## hafnium cobalt phosphide HfCo₂P₂ (P3̄m1, trigonal), (112̄0) slab, 12.7 Å thick
r2SCAN+rVV10 results
workfunction: 4.54 eV

## PuSi (Pnma), (001) surface, 11.2 Å film
DFT-PBEsol results
magnetic moment: 2.92 μ_B/atom

## platinum zinc lead antimonide Pt₃ZnPbSb (Amm2, orthorhombic)
vdW-DF2 results
formation enthalpy: -0.35 eV per atom

## zirconium tantalum oxide ZrTaO₄ (P1̄, triclinic), vanadium substituting for Zr, on 1 of 6 sublattice sites
DFT-r2SCAN results
unit-cell edge length a: 4.812 Å
b: 5.755 Å
lattice parameter c: 5.765 Å
mean distance between the dopant and its 6 nearest neighbours: 2.134 Å
relative change in volume per atom: -1.203 %

## magnesium mercury zinc telluride Mg₃Hg₂ZnTe₆ (P3m1, trigonal), neutral Zn on the Mg site (site 1 of 3), 36-atom supercell
DFT-r2SCAN results
mean radial displacement of the defect's first coordination shell (positive outward): -0.111 Å
maximum host-atom displacement: 0.131 Å

## triclinic CuWO₄, Sc substituting for W, on 1 of 4 sublattice sites
DFT-r2SCAN results
remark: not the ground state; doubtful: two programs disagree under PBEsol
total magnetic moment per cell: 3.003 Bohr magnetons

## (110)-oriented orthorhombic BaVS₃ surface, 5.7 Å thick
PBEsol+DMFT results
highest long-lived on-site d-electron moment in the paramagnetic (PM) phase: 0.739 Bohr magnetons
max. instantaneous d moment: 1.837 Bohr magnetons
QP mass enhancement: 1.708

## 2H-CuAlO₂ (P6₃/mmc, hexagonal)
DFT (LDA) results
calculated largest gap near E_F: 1.985 eV
calculated energy gap between occupied and unoccupied states: 1.985 eV

## (010)-oriented CrMnSb₂O₈ surface (Cmmm, orthorhombic), 9.9 Å thick
DFT-HSE06 results
remark: not the ground state
magnetic moment: 0.58 μ_B/atom

## RuTlOCl₄ (C2/m, monoclinic)
DFT-HSE06 results
remark: doubtful: it includes the strain energy of another functional's geometry
formation enthalpy: -0.70 eV per atom

## Ti2Co3NiSiGe3 (P1)
PET-OMat-S (machine-learned potential) results
V/N: 13.8 Å³ per atom

## intermetallic ZrNbAl₄ (F4̄3m, cubic), neutral Nb vacancy, 24-atom supercell, referenced to the pure elements
DFT-PBEsol results
energy of formation: 2.80 eV

## (010)-oriented intermetallic Ta₃NbV surface (C2/m, monoclinic), 9.1 Å thick
TASK results
workfunction: 4.52 eV

## Li2YO6I (R-3), Te substituting for I, 1 in 4
DFT-PBEsol results
total magnetic moment per cell: 1 Bohr magnetons
largest local spin magnetic moment μ_spin: 0.130 Bohr magnetons

## copper silicide Cu₂Si (P6̄2m, hexagonal), neutral Cu vacancy (12-fold site), supercell size: 27 atoms, chemical potential limit: Si-rich
SevenNet-0 (machine-learned potential) results
energy of formation: 0.28 eV

## 1T-TaS₂, Na substituting for Ta, doped with 11.1% sodium
r2SCAN+rVV10 results
electronic DOS in a window of about ±0.4 eV centered on the Fermi energy: 0.350 states/eV per atom

## intermetallic CaPtGa₂, slab model of the (010) surface, ca. 10 Å thick
HISS results
workfunction: 2.80 eV

## mercury zinc sulfide Hg₂ZnS₃ (Cmc2₁, orthorhombic)
DFT-PBEsol results
elastic Debye temperature θ_D: 206.6 K

## 2H delafossite YCuO₂, Ta substituting for Y, doped with 25% tantalum
WC results
remark: doubtful
total magnetic moment per cell: 0.383 Bohr magnetons
largest local spin magnetic moment μ_spin: 0.186 Bohr magnetons

## potassium lithium zinc oxide KLiZnO₂ (C2/m, monoclinic)
HSEsol results
calculated largest gap near E_F: 3.848 eV
calculated energy gap between occupied and unoccupied states: 3.848 eV

## intermetallic MnAu₅Cu (P4/mmm, tetragonal), neutral Cu vacancy, 28-atom supercell
DFT-PBEsol results
electronic DOS in a window of about ±0.4 eV centered on the Fermi energy: 0.314 states/eV per atom
spin polarisation of the electronic states near the Fermi level: -16.03 %
total magnetic moment per cell: 18.68 Bohr magnetons
largest local spin magnetic moment μ_spin: 4.239 Bohr magnetons

## Cu₂Sb₂Se₅, 2D slab
DFT-r2SCAN results
electronic DOS in a window of about ±0.4 eV centered on the Fermi energy: 0.537 states/eV per atom

## scandium gallium aluminum nitride ScGa₃Al₂N₆ (P4̄m2, tetragonal), neutral Al vacancy, 48-atom supercell
DFT-PBEsol results
total magnetic moment per cell: 1 Bohr magnetons
largest local spin magnetic moment μ_spin: 0.371 Bohr magnetons

## Zr3Sn (Pm-3m), (111) surface, 12.7 Å film
r2SCAN+SOC results
calculated E_g: 0.00 eV
measured: bulk Zr3Sn (A15, Pm-3n): band gap 0 eV (a metal, no gap)